First-principles data

According to r2SCAN, NaLaTe2 in R-3m has a hole conductivity effective mass (directional harmonic mean) of 0.885 m₀. At the optB88-vdW level, Y3FeSb in Pm-3m shows a formation energy per atom of -0.28 eV/atom. According to PET-OMat-S (machine-learned potential), VPd2Ag in Fmmm has a cell volume per atom of 15.4 Å³ per atom. According to r2SCAN+D3(BJ)-ATM, Mo2SSe2Te in R3m (+2.4% biaxial strain in the (0001) plane) has a strain energy of 15.61 meV per atom and a direction-averaged in-plane stress σ_ip (positive for tension) of 4.775 GPa. According to PBEsol+D3(BJ), InGa3P3Sb in P3m1 (P = 3 GPa) has a cell volume per atom of 22.2 Å³ per atom. At the r2SCAN level, Fr5CuO2Se in P4/mmm (lattice fixed to that of Fr5CuO2Po) (remark: without LO-TO splitting) shows a highest phonon wavenumber at q = 0 (without LO–TO splitting) of 592 cm^-1. At the r2SCAN level, KCuS in Cmcm shows a hole conductivity effective mass (directional harmonic mean) of 0.324 m₀. At the r2SCAN level, HfSi2GeO8 in Cmmm shows a hole conductivity effective mass (directional harmonic mean) of 1.561 m₀, a G_H of 157.8 GPa, a modulus of elasticity (Hill average) of 396.7 GPa, an isotropic Poisson ratio (VRH) of 0.257 and an aggregate compressional wave velocity V_P of 8.643 km s⁻¹. According to PET-OMAD-S (machine-learned potential), ordered ZrSe0.25S0.75 in I4mm has a S-wave velocity of the polycrystalline material of 2.762 km s⁻¹ and a Debye temperature Θ_D from the average sound velocity of 351.6 K. According to PET-MAD-S 1.6 (machine-learned potential), NaCaP in P4/nmm has a G_H of 29.24 GPa, a modulus of elasticity (Hill average) of 71.33 GPa, an elastic tensor component C11 of 84.35 GPa, an elastic tensor component C12 of 15.93 GPa, an elastic tensor component C13 of 24.55 GPa and an elastic tensor component C33 of 83.05 GPa. At the HSE06 level, ordered Ti0.5Zr0.5Zn in P4/mmm shows a formation energy per atom of -0.23 eV/atom. According to r2SCAN, B2PSb in R3m (remark: without LO-TO splitting) has a highest phonon wavenumber at q = 0 (without LO–TO splitting) of 768 cm^-1. At the r2SCAN level, Rb4H4TeS3 in Cm shows a hole conductivity effective mass (directional harmonic mean) of 3.093 m₀, a G_H of 5.83 GPa, a modulus of elasticity (Hill average) of 15.47 GPa, an isotropic Poisson ratio (VRH) of 0.327 and an aggregate compressional wave velocity V_P of 2.748 km s⁻¹. According to PET-OMat-S (machine-learned potential), LaNi5Al2 in I4/mmm has an incompressibility of 117 GPa. According to HSE06, Nb2TaMo in Pmmm (lattice fixed to that of Nb2WMo) has a mean density of states in a window of roughly ±0.2 eV centred on E_F of 0.879 states/eV per atom and an average electron speed at the Fermi level of 6.986 10⁵ m/s. At the r2SCAN+D3(BJ)-ATM level, K3AuSeS in R3c (remark: doubtful: it includes the strain energy of another functional's geometry) shows a formation energy per atom of -1.15 eV/atom.